{"formula": "In2 S5 Zn2", "sg": "P63mc", "xc": "r²SCAN+rVV10", "C11 [GPa]": 109, "C12 [GPa]": 48.8, "C13 [GPa]": 40.0, "C33 [GPa]": 94.6, "C44 [GPa]": 16.7}
{"formula": "Ba1 In1 Pt1", "sg": "P213", "xc": "r²SCAN", "C11 [GPa]": 60.3, "C12 [GPa]": 40.1, "C44 [GPa]": 9.9}
{"formula": "KNaSi2O5", "sg": "P21/c", "xc": "r²SCAN", "C11 [GPa]": 97.6, "C12 [GPa]": 24.7, "C13 [GPa]": 21.5, "C22 [GPa]": 98.8, "C23 [GPa]": 36.6, "C33 [GPa]": 58.5}
{"formula": "Ca1 Cu1 Ru1", "sg": "Imma", "xc": "r²SCAN", "C11 [GPa]": 253, "C12 [GPa]": 75.9, "C13 [GPa]": 83.4, "C22 [GPa]": 129, "C23 [GPa]": 86.3, "C33 [GPa]": 151}